* Hg2ZnTe3 [Imm2], (010) surface, 13.8 Å film: PBE electron affinity 4.5 eV
* AlGaIn2N4 [Pm, no. 6]: PBE bulk modulus 149 GPa
* Mo4S3Te5 [Pm], sheet, 2 layers: r²SCAN+rVV10 (remark: doubtful) work function 5.1 eV
* wurtzite BN (11-20), slab thickness = 7.7 Å: HSE06@PBE electron affinity 2.1 eV [measured: BN (cubic, F-43m): electron affinity -0.3 eV]
* 2H-ZnSe, neutral Se vacancy (VSe), 36-atom supercell, Se-rich conditions: PBE (remark: doubtful: it includes the strain energy of another functional's geometry) formation energy 3.0 eV
* CdTe, Cu replacing Cd (CuCd), substituted fraction x = 1/16: SevenNet-0 (machine-learned potential) substitution energy 0.8 eV
* MgCaS2 (10-10) [R-3m, no. 166], slab thickness = 5.6 Å: HSEsol computed band gap 3.0 eV
* LiAuSn, (10-10) film, about 8 Å thick, with Mg for the outermost Sn: PBEsol density of states within about 0.2 eV of the Fermi level 0.343 states/eV per atom
* MnP-type NiSi [Pnma, no. 62], Au replacing Ni (AuNi), 25% Au doping: PBE density of states within about 0.4 eV of the Fermi level 0.372 states/eV per atom
* AlIn2P3 (010) [Cc, no. 9], slab thickness = 12.2 Å: HSE06@PBE electron affinity 3.9 eV
* KReO4 [C2/c], neutral H interstitial, 24-atom cell, from the pure elements: LDA (remark: doubtful: it includes the strain energy of another functional's geometry) formation energy 0.8 eV
* BaSr2Sn3O9 [P-3m1]: r2SCAN density 6.574 g/cm³, mean distance to the nearest neighbour 2.204 Å, lattice constant a 5.786 Å, lattice constant c 7.080 Å, mean distance from Ba to its 12 nearest neighbours 2.911 Å, mean distance from Sr to its 12 nearest neighbours 2.883 Å
* Ga6P5N [P31m]: PBE volume 19 Å³/atom
* Zr3TiN2 [Amm2]: PBE formation energy -1.2 eV/atom
* ZrHf3S6Se2 [Cm, no. 8], I replacing S (IS) (site 5 of 6), substituted fraction x = 1/12: PBE+D3(BJ) (remark: doubtful) net spin moment of the cell 0.158 μB, largest spin moment on one atom 0.025 μB
* PdPtSi (110) [F-43m, no. 216], slab thickness = 8.1 Å: PBE surface energy 1.3 J/m2